Calculated properties

According to PBEsol, Mg4Pt2GaPb (P-6m2) (remark: doubtful: two programs disagree under PBEsol) has an optical constant n at 193 nm of 0.965.
At the WC level, Ag4Cd4Bi (I4/mmm, No. 139) (remark: doubtful: it includes the strain energy of another functional's geometry) shows a formation energy per atom of 0.01 eV/atom.
According to r²SCAN, Ag3AuSb4Te4 (P-1) (P-1 order with 50% unlike pairs) (remark: doubtful: it includes the strain energy of another functional's geometry) has a total energy with respect to the Cm-ordered phase of -2.145 meV per atom.
According to PBEsol, NaNbSe2 (P-6m2, No. 187) has a frequency of the lowest Γ-point optical mode (negative values denote imaginary frequencies) of 126.2 cm⁻¹.
According to PBEsol, ordered Hf3Sn0.5Si0.5 (Pm-3, No. 200) has a formation energy per atom of -0.26 eV/atom.
In experiments on Si0.5Ge0.5 (alloy, amorphous), the optical gap is 1.45 eV (film, hydrogenated a-Si,Ge:H, about 50 at.% Ge, glow discharge, Tauc plot). At the WC level, wurtzite Si0.5Ge0.5 (P63mc, No. 186) shows a calculated band gap of 0.36 eV.
At the EV93 level, Lu2Bi4O9 (C2, No. 5) (on the lattice of La2Bi4O9) shows an effective mass of electrons of 0.79 m0.
According to SevenNet-0 (machine-learned potential), B3AlNP3 (Amm2, No. 38) has a frequency of the lowest Γ-point optical mode (negative values denote imaginary frequencies) of 130.2 cm⁻¹.